Relaxed structures from a DFT study of Mg on Ga's site at the Ga core of the 90° Shockley partial in GaSb (F-43m)

They can include metastable forms and reference structures, such as a clean host or a free molecule. Learned potentials proposed many of the starting structures, and made any amorphous part.

The defect in the dipole's cell (Ga287MgSb288, charge +1), relaxed in r2SCAN:
576
Lattice="21.2393 -21.3152 0.0118 23.7565 21.3152 -0.032 0 0 17.3492" pbc="T T T"
Ga 19.49 -13.751 0.005
Sb 11.881 -11.109 0.015
Sb 19.446 -11.088 0.008
Ga 21.955 -10.208 0.004
Sb 29.424 -7.557 0.001
Sb 21.981 -7.547 0.012
Ga 9.306 -6.657 0.014
Ga 24.488 -6.656 0.006
Ga 31.915 -6.694 0.022
Ga 16.973 -6.647 0.001
Sb 9.219 -3.995 0.011
Sb 17.086 -3.981 -0.005
Sb 24.602 -3.995 0.009
Sb 31.962 -4.045 0.02
Ga 19.64 -3.106 0.005
Ga 27.112 -3.096 -0.001
Sb 19.974 -0.456 0.002
Sb 3.88 -0.434 -0.002
Ga 8.577 0.463 0.044
Sb 22.847 3.104 0.006
Sb 38.359 3.062 -0.002
Sb 15.533 3.254 0.037
Ga 25.374 4.011 0.001
Ga 40.857 4.017 -0.021
Ga 18.011 4.073 0.028
Sb 33.098 6.596 0.021
Sb 18.076 6.704 0.022
Sb 25.497 6.667 0.001
Ga 28.02 7.543 0.002
Ga 35.63 7.512 -0.011
Ga 13.137 7.589 0.004
Ga 20.561 7.576 0.008
Sb 13.127 10.209 -0.003
Sb 20.581 10.222 0.007
Sb 28.061 10.206 -0.004
Ga 15.614 11.063 0.037
Ga 23.068 11.116 -0.006
Ga 30.579 11.085 0.008
Sb 23.031 13.771 -0.012
Sb 30.554 13.754 -0.011
Ga 18.058 14.583 -0.013
Ga 25.524 14.662 -0.019
Sb 25.423 17.32 -0.03
Ga 20.408 18.186 -0.024
Ga 33.074 3.904 0.068
Sb 15.585 13.697 0.073
Ga 34.464 -3.256 0.189
Ga 14.935 0.701 0.401
Sb 34.986 -0.678 0.693
Ga 12.703 0.683 1.51
Sb 37.627 -0.652 1.91
Sb 13.25 -3.897 2.043
Sb 28.191 -14.613 2.147
Ga 13.177 -6.583 2.111
Sb 31.093 -0.496 2.126
Ga 26.262 0.461 2.097
Ga 42.543 0.473 2.108
Sb 11.893 3.173 2.09
Ga 7.034 4.066 2.113
Ga 9.411 7.613 2.118
Sb 21.661 17.295 2.142
Ga 24.13 18.2 2.131
Sb 23.816 20.861 2.101
Sb 18.404 -18.192 2.163
Ga 20.897 -17.295 2.16
Sb 20.761 -14.642 2.166
Ga 15.662 -13.8 2.174
Ga 23.255 -13.759 2.16
Sb 15.652 -11.11 2.17
Sb 23.203 -11.102 2.168
Sb 30.625 -11.079 2.155
Ga 33.124 -10.269 2.172
Ga 10.624 -10.185 2.191
Ga 18.175 -10.209 2.178
Ga 25.691 -10.203 2.168
Sb 25.71 -7.55 2.174
Sb 33.111 -7.647 2.173
Sb 10.638 -7.49 2.178
Sb 18.206 -7.533 2.188
Ga 20.734 -6.658 2.181
Ga 28.203 -6.668 2.167
Sb 5.461 -3.973 2.18
Sb 20.852 -3.993 2.19
Sb 28.294 -4.013 2.169
Ga 38.004 -3.266 2.165
Ga 30.789 -3.153 2.191
Ga 15.867 -3.051 2.16
Ga 23.381 -3.093 2.174
Ga 7.971 -3.036 2.212
Sb 23.706 -0.443 2.155
Ga 5.095 0.454 2.208
Ga 18.91 0.453 2.222
Sb 4.606 3.098 2.152
Sb 19.158 3.108 2.193
Sb 26.63 3.105 2.157
Ga 36.941 3.853 2.161
Ga 21.652 4.008 2.182
Ga 29.203 3.964 2.162
Ga 14.3 4.174 2.165
Sb 29.293 6.637 2.162
Sb 36.889 6.561 2.15
Sb 21.768 6.662 2.176
Sb 14.361 6.779 2.19
Ga 31.84 7.494 2.203
Ga 16.857 7.579 2.19
Ga 24.266 7.566 2.171
Sb 16.86 10.208 2.198
Sb 24.307 10.224 2.167
Sb 31.867 10.188 2.174
Ga 19.337 11.098 2.175
Ga 26.812 11.115 2.162
Sb 19.296 13.743 2.17
Sb 26.79 13.778 2.154
Ga 21.77 14.643 2.157
Ga 29.298 14.677 2.159
Ga 35.587 -6.804 2.282
Sb 16.423 -0.434 2.265
Sb 34.29 3.006 2.29
Sb 35.559 -4.176 2.378
Sb 7.69 -0.365 2.372
Ga 33.543 0.444 2.61
Sb 12.717 -0.407 3.965
Ga 12.073 -3.002 4.245
Sb 41.246 -0.46 4.217
Ga 29.856 0.447 4.246
Ga 38.668 0.453 4.188
Sb 22.134 -18.204 4.334
Ga 24.608 -17.304 4.333
Sb 24.483 -14.655 4.334
Sb 16.977 -14.65 4.337
Ga 19.489 -13.76 4.335
Ga 26.957 -13.761 4.331
Sb 11.886 -11.126 4.349
Sb 19.447 -11.097 4.341
Sb 26.904 -11.116 4.336
Ga 14.396 -10.175 4.334
Ga 21.956 -10.215 4.339
Ga 29.381 -10.239 4.328
Sb 21.982 -7.554 4.345
Sb 29.375 -7.61 4.337
Sb 14.414 -7.483 4.318
Ga 31.876 -6.84 4.34
Ga 24.484 -6.655 4.341
Ga 9.388 -6.52 4.348
Sb 31.875 -4.226 4.335
Sb 24.595 -3.998 4.341
Sb 9.412 -3.808 4.342
Ga 4.114 -3.121 4.332
Ga 27.101 -3.106 4.335
Sb 3.752 -0.463 4.299
Sb 27.362 -0.452 4.312
Ga 1.247 0.459 4.294
Sb 15.448 3.107 4.298
Sb 22.869 3.105 4.346
Sb 38.331 3.095 4.312
Sb 8.208 3.24 4.313
Ga 25.395 4.007 4.332
Ga 40.857 4.005 4.296
Ga 10.664 4.14 4.259
Sb 25.516 6.67 4.332
Sb 10.657 6.761 4.267
Ga 20.529 7.539 4.342
Ga 35.632 7.492 4.331
Ga 28.039 7.558 4.327
Sb 20.562 10.189 4.337
Sb 28.088 10.23 4.325
Ga 23.048 11.095 4.335
Ga 30.611 11.133 4.332
Sb 23.012 13.75 4.326
Sb 30.62 13.822 4.319
Ga 18.056 14.603 4.347
Ga 25.502 14.64 4.318
Sb 25.386 17.295 4.304
Ga 20.414 18.203 4.304
Ga 16.956 -6.615 4.361
Sb 39.22 -4.066 4.358
Sb 17.047 -3.941 4.382
Ga 19.619 -3.088 4.363
Sb 19.988 -0.442 4.443
Ga 15.192 0.436 4.427
Ga 22.535 0.456 4.372
Sb 30.429 3.06 4.36
Ga 17.932 3.995 4.351
Sb 18.041 6.647 4.353
Sb 33.092 6.584 4.403
Ga 13.13 7.62 4.351
Sb 13.12 10.239 4.35
Ga 15.622 11.045 4.374
Sb 15.605 13.669 4.411
Ga 34.286 -3.283 4.544
Ga 33.056 3.89 4.466
Ga 8.812 0.676 4.617
Sb 33.795 -0.691 5.069
Ga 11.065 0.663 5.693
Sb 31.141 -0.667 6.264
Sb 37.677 -0.501 6.423
Ga 42.492 0.456 6.4
Sb 11.822 3.146 6.385
Ga 9.418 7.595 6.448
Sb 23.793 20.864 6.427
Sb 18.371 -18.204 6.504
Ga 20.869 -17.306 6.506
Sb 20.744 -14.65 6.51
Sb 28.186 -14.609 6.513
Ga 23.24 -13.767 6.509
Ga 15.71 -13.746 6.51
Sb 15.675 -11.073 6.503
Sb 23.19 -11.11 6.512
Sb 30.627 -11.088 6.493
Ga 10.625 -10.191 6.514
Ga 18.197 -10.197 6.512
Ga 25.678 -10.217 6.504
Ga 33.114 -10.237 6.527
Sb 25.692 -7.567 6.511
Sb 33.107 -7.614 6.535
Sb 10.635 -7.497 6.508
Sb 18.224 -7.532 6.517
Ga 20.748 -6.657 6.517
Ga 28.185 -6.707 6.51
Ga 13.164 -6.568 6.502
Sb 28.245 -4.064 6.511
Sb 5.421 -4.016 6.491
Sb 20.864 -3.997 6.523
Sb 13.213 -3.875 6.501
Ga 30.736 -3.267 6.484
Ga 37.966 -3.165 6.507
Ga 7.913 -3.065 6.473
Ga 23.392 -3.099 6.517
Sb 7.318 -0.448 6.47
Sb 23.723 -0.45 6.542
Ga 4.843 0.449 6.504
Ga 26.238 0.477 6.509
Sb 4.595 3.112 6.49
Sb 19.128 3.095 6.522
Sb 26.61 3.118 6.513
Ga 14.303 4.018 6.471
Ga 21.639 3.992 6.511
Ga 29.163 4.001 6.5
Ga 37.05 3.983 6.521
Ga 7.035 4.072 6.509
Sb 36.958 6.649 6.497
Sb 14.332 6.665 6.494
Sb 21.758 6.651 6.509
Sb 29.278 6.663 6.506
Ga 16.818 7.535 6.519
Ga 24.261 7.546 6.501
Ga 31.817 7.533 6.538
Sb 16.843 10.174 6.539
Sb 24.299 10.205 6.499
Sb 31.859 10.212 6.509
Ga 19.326 11.063 6.506
Ga 26.805 11.09 6.494
Sb 19.297 13.707 6.5
Sb 26.771 13.751 6.484
Ga 21.761 14.642 6.492
Ga 29.276 14.64 6.48
Sb 21.653 17.299 6.479
Ga 24.123 18.202 6.471
Ga 35.596 -6.794 6.584
Sb 35.568 -4.165 6.648
Ga 15.803 -3.017 6.572
Ga 18.685 0.456 6.606
Sb 34.526 3.061 6.633
Sb 16.09 -0.358 6.765
Ga 35.247 0.49 6.939
Sb 11.009 -0.426 8.18
Ga 38.914 0.434 8.547
Ga 30.127 0.45 8.548
Ga 10.654 4.104 8.542
Sb 9.207 -3.995 8.649
Ga 11.693 -3.011 8.557
Sb 27.539 -0.456 8.605
Sb 41.399 -0.466 8.616
Ga 8.516 0.4 8.621
Sb 8.254 3.09 8.637
Sb 30.47 3.09 8.639
Sb 10.64 6.728 8.611
Ga 13.125 7.571 8.649
Sb 25.396 17.302 8.639
Sb 22.133 -18.208 8.674
Ga 24.611 -17.31 8.678
Sb 24.494 -14.654 8.675
Sb 16.981 -14.641 8.682
Ga 19.49 -13.752 8.685
Ga 26.958 -13.716 8.673
Sb 11.882 -11.11 8.689
Sb 19.446 -11.088 8.687
Sb 26.921 -11.075 8.675
Ga 14.401 -10.192 8.676
Ga 21.955 -10.208 8.684
Ga 29.411 -10.205 8.666
Sb 29.425 -7.56 8.678
Sb 14.432 -7.508 8.66
Sb 21.981 -7.547 8.69
Ga 9.3 -6.654 8.668
Ga 24.488 -6.655 8.685
Ga 31.915 -6.693 8.696
Ga 16.972 -6.644 8.691
Sb 39.21 -4.097 8.652
Sb 17.078 -3.979 8.701
Sb 24.602 -3.995 8.688
Sb 31.964 -4.044 8.693
Ga 4.132 -3.12 8.669
Ga 19.633 -3.107 8.699
Ga 27.113 -3.097 8.677
Sb 3.742 -0.464 8.706
Sb 19.957 -0.456 8.731
Ga 1.215 0.446 8.669
Ga 22.486 0.457 8.692
Sb 22.842 3.101 8.688
Sb 38.359 3.06 8.675
Sb 15.513 3.243 8.685
Ga 33.076 3.904 8.742
Ga 25.371 4.007 8.681
Ga 40.857 4.015 8.658
Ga 17.997 4.06 8.688
Sb 33.099 6.596 8.695
Sb 18.065 6.692 8.687
Sb 25.494 6.663 8.677
Ga 28.018 7.54 8.677
Ga 35.632 7.511 8.664
Ga 20.55 7.566 8.677
Sb 13.123 10.195 8.661
Sb 20.572 10.212 8.679
Sb 28.058 10.201 8.67
Ga 15.608 11.056 8.704
Ga 23.058 11.105 8.666
Ga 30.577 11.081 8.679
Sb 15.583 13.691 8.745
Sb 30.548 13.748 8.657
Sb 23.017 13.759 8.66
Ga 18.055 14.579 8.66
Ga 25.508 14.646 8.653
Ga 20.407 18.184 8.652
Ga 34.466 -3.256 8.863
Ga 14.953 0.682 9.015
Sb 34.991 -0.678 9.367
Ga 12.612 0.77 9.89
Sb 37.631 -0.654 10.587
Sb 13.17 -3.832 10.722
Sb 11.884 3.223 10.687
Sb 18.401 -18.195 10.846
Ga 20.892 -17.298 10.847
Sb 20.761 -14.644 10.847
Sb 28.195 -14.626 10.82
Ga 23.254 -13.76 10.845
Sb 15.652 -11.111 10.847
Sb 23.204 -11.104 10.847
Sb 30.631 -11.098 10.829
Ga 33.126 -10.274 10.838
Ga 25.691 -10.203 10.848
Sb 33.113 -7.651 10.843
Sb 25.713 -7.551 10.85
Sb 10.624 -7.487 10.84
Ga 28.206 -6.671 10.844
Ga 13.149 -6.538 10.789
Sb 5.418 -4.019 10.844
Sb 28.298 -4.016 10.844
Ga 38.006 -3.268 10.841
Ga 7.91 -3.086 10.817
Ga 15.803 -3.059 10.85
Sb 31.099 -0.497 10.798
Sb 23.711 -0.446 10.844
Ga 5.037 0.437 10.846
Ga 26.266 0.46 10.778
Ga 42.532 0.47 10.806
Sb 4.63 3.095 10.824
Sb 26.63 3.104 10.835
Ga 36.941 3.853 10.837
Ga 29.204 3.963 10.838
Ga 7.074 4.052 10.804
Ga 14.297 4.196 10.804
Sb 29.292 6.636 10.837
Sb 36.888 6.561 10.826
Sb 21.753 6.653 10.849
Sb 14.358 6.796 10.846
Ga 9.419 7.588 10.785
Ga 24.254 7.554 10.845
Sb 24.294 10.211 10.84
Sb 31.864 10.187 10.847
Ga 19.336 11.097 10.848
Ga 26.798 11.096 10.835
Sb 19.294 13.742 10.844
Sb 26.768 13.754 10.826
Ga 21.768 14.64 10.833
Ga 29.273 14.641 10.827
Sb 21.658 17.292 10.819
Ga 24.128 18.195 10.812
Sb 23.801 20.855 10.819
Ga 15.661 -13.801 10.851
Ga 10.621 -10.183 10.859
Ga 18.175 -10.211 10.858
Sb 18.206 -7.536 10.871
Ga 20.735 -6.661 10.862
Sb 20.853 -3.996 10.874
Ga 30.793 -3.154 10.865
Ga 23.382 -3.096 10.854
Sb 7.575 -0.454 10.878
Ga 18.815 0.456 10.933
Sb 19.127 3.103 10.867
Ga 21.633 3.999 10.859
Ga 31.84 7.493 10.877
Ga 16.857 7.581 10.855
Sb 16.859 10.209 10.868
Ga 35.588 -6.807 10.954
Sb 16.28 -0.428 10.992
Sb 34.291 3.007 10.965
Sb 35.56 -4.178 11.052
Ga 33.548 0.444 11.283
Sb 12.249 -0.329 12.576
Ga 11.928 -2.997 12.937
Sb 41.24 -0.462 12.909
Ga 29.866 0.447 12.918
Mg 9.149 0.509 12.943
Ga 38.663 0.452 12.87
Ga 10.667 4.123 12.886
Sb 10.68 6.752 12.946
Sb 22.152 -18.207 13.011
Ga 24.633 -17.318 13.006
Sb 16.977 -14.654 13.013
Sb 24.495 -14.666 13.01
Ga 19.489 -13.764 13.013
Ga 26.968 -13.767 13.003
Sb 11.88 -11.12 13.023
Sb 19.449 -11.103 13.017
Sb 26.91 -11.122 13.01
Ga 14.389 -10.168 13.003
Ga 21.958 -10.219 13.015
Ga 29.389 -10.25 13.001
Sb 21.987 -7.559 13.02
Sb 29.38 -7.618 13.011
Sb 14.401 -7.47 12.981
Ga 31.879 -6.845 13.013
Ga 24.488 -6.658 13.016
Ga 9.36 -6.554 13.013
Ga 16.947 -6.613 13.037
Sb 31.878 -4.23 13.009
Sb 39.222 -4.065 13.035
Sb 24.602 -4.003 13.015
Sb 9.32 -3.858 12.997
Ga 4.125 -3.126 13.011
Ga 19.604 -3.089 13.037
Ga 27.107 -3.107 13.008
Sb 3.806 -0.463 13.004
Sb 27.375 -0.454 12.984
Ga 1.288 0.456 12.993
Ga 22.512 0.455 13.046
Sb 22.857 3.103 13.02
Sb 30.432 3.061 13.034
Sb 38.328 3.094 12.989
Sb 8.263 3.153 12.965
Sb 15.401 3.156 12.974
Ga 17.921 3.996 13.03
Ga 25.387 4.003 13.006
Ga 40.854 4.002 12.974
Sb 18.03 6.651 13.027
Sb 25.508 6.665 13.006
Ga 20.524 7.537 13.016
Ga 28.033 7.55 13.001
Ga 35.63 7.496 13.005
Ga 13.142 7.633 13.017
Sb 13.123 10.25 13.021
Sb 20.56 10.189 13.012
Sb 28.078 10.22 12.999
Ga 15.627 11.049 13.047
Ga 23.047 11.093 13.01
Ga 30.601 11.116 13.006
Sb 23.012 13.749 13.002
Sb 30.598 13.799 12.99
Ga 18.059 14.605 13.023
Ga 25.503 14.639 12.995
Sb 25.394 17.295 12.983
Ga 20.416 18.203 12.983
Sb 17.026 -3.937 13.054
Sb 19.949 -0.44 13.123
Ga 14.977 0.513 13.109
Ga 33.057 3.892 13.14
Sb 33.091 6.586 13.078
Sb 15.606 13.673 13.085
Ga 34.287 -3.285 13.218
Sb 33.797 -0.693 13.742
Sb 31.145 -0.669 14.938
Ga 11.81 0.718 14.964
Sb 13.184 -3.875 15.145
Sb 37.668 -0.503 15.1
Sb 7.622 -0.42 15.136
Ga 5.073 0.439 15.138
Ga 42.508 0.458 15.082
Sb 11.872 3.317 15.109
Ga 7.092 4.058 15.138
Ga 9.434 7.585 15.128
Sb 23.821 20.868 15.115
Sb 18.377 -18.203 15.178
Ga 20.877 -17.31 15.176
Sb 20.749 -14.653 15.184
Sb 28.206 -14.62 15.179
Ga 23.246 -13.773 15.179
Ga 15.708 -13.747 15.18
Sb 15.674 -11.076 15.167
Sb 23.193 -11.115 15.186
Sb 30.637 -11.095 15.169
Ga 10.62 -10.19 15.192
Ga 18.195 -10.2 15.182
Ga 25.681 -10.22 15.176
Ga 33.12 -10.237 15.205
Sb 25.695 -7.57 15.185
Sb 33.109 -7.614 15.211
Sb 10.62 -7.495 15.184
Sb 18.225 -7.537 15.183
Ga 20.75 -6.66 15.186
Ga 28.187 -6.708 15.18
Ga 13.15 -6.573 15.167
Sb 28.248 -4.066 15.184
Sb 5.438 -4.009 15.174
Sb 20.868 -4.002 15.185
Ga 30.738 -3.269 15.157
Ga 37.964 -3.166 15.182
Ga 7.933 -3.067 15.188
Ga 23.396 -3.101 15.184
Ga 15.772 -3.005 15.235
Sb 23.734 -0.453 15.197
Ga 26.246 0.477 15.173
Sb 4.65 3.095 15.153
Sb 19.111 3.096 15.201
Sb 26.611 3.118 15.184
Ga 21.63 3.992 15.183
Ga 29.164 4.001 15.173
Ga 37.046 3.985 15.196
Ga 14.381 4.115 15.187
Sb 14.355 6.739 15.182
Sb 21.753 6.652 15.184
Sb 29.277 6.662 15.18
Sb 36.955 6.651 15.171
Ga 24.259 7.548 15.175
Ga 31.816 7.532 15.214
Ga 16.848 7.567 15.202
Sb 16.855 10.199 15.216
Sb 24.3 10.207 15.175
Sb 31.855 10.211 15.185
Ga 19.339 11.077 15.183
Ga 26.807 11.094 15.169
Sb 19.306 13.719 15.176
Sb 26.779 13.756 15.161
Ga 29.285 14.646 15.157
Ga 21.771 14.651 15.169
Sb 21.665 17.307 15.156
Ga 24.138 18.207 15.151
Ga 35.597 -6.794 15.259
Sb 35.567 -4.166 15.324
Ga 18.614 0.463 15.265
Sb 34.523 3.061 15.308
Sb 15.97 -0.334 15.429
Ga 35.241 0.491 15.616
Sb 11.091 -0.494 17.166
Ga 30.127 0.45 17.221
Ga 38.909 0.436 17.218
Sb 22.151 -18.208 17.338
Ga 24.631 -17.319 17.327
Sb 24.503 -14.66 17.343
Ga 26.966 -13.722 17.335
Sb 26.924 -11.079 17.346
Ga 14.403 -10.202 17.34
Ga 29.411 -10.201 17.334
Sb 14.437 -7.522 17.314
Sb 39.211 -4.094 17.327
Ga 4.164 -3.099 17.349
Ga 11.741 -3.113 17.27
Sb 27.538 -0.456 17.275
Sb 41.393 -0.465 17.283
Ga 1.307 0.452 17.327
Ga 22.497 0.46 17.334
Sb 8.278 3.13 17.32
Sb 30.469 3.089 17.313
Ga 10.686 4.127 17.33
Sb 10.653 6.747 17.309
Sb 16.98 -14.639 17.353
